Crystal	System	Theory	Remark	Binding energy (positive if bound) relative to a free H atom and a free NH2 radical (charge 0 before and after) [eV]	Binding energy (positive if bound) relative to a free H atom and a free NH2 radical (Fermi level at the VBM of Si) [eV]	Binding energy (positive if bound) relative to a free H atom and a free NH2 radical (Fermi level at mid-gap of Si) [eV]	Binding energy (positive if bound) relative to a free H atom and a free NH2 radical (Fermi level at the CBM of Si) [eV]
an O vacancy with added H and NH2 near the interface of SiO2 on Si(001) (model 2)	0.8 Å into the Si from interface 1	hybrid DFT (HSE06)	one site in one model; a lower structure may be missing; not checked against measurements	4.45	4.90	4.45	4.45